First-principles data

compound	space group	case	theory	remark	result
sodium manganese zinc antimonide (Na2MnZnSb2)	P-4m2, no. 115	neutral Zn monovacancy, supercell size: 24 atoms, reference: pure elements	PET-OMat-S (machine-learned potential)	-	ΔE_f 0.7 eV
wurtzite gallium(III) phosphide	-	neutral P monovacancy, supercell of 36 atoms	DFT-PBE	doubtful	total spin moment m_s of the cell 0.320 μ_B; largest single-site spin moment (m_max) 0.019 μ_B
GaLiSSe	Pmn21, no. 31	(100) facet, d_slab = 9.7 Å	DFT-PBEsol	-	average nearest-neighbor distance ⟨d_NN⟩ 2.339 Å; height difference between the highest and lowest nuclei in the film 8.686 Å; minimum nearest-neighbour distance 2.246 Å
RuIn3 intermetallic	P42/mnm, no. 136	(001) facet, d_slab = 7.2 Å	DFT-PBE	-	E_vac − E_F 4.1 eV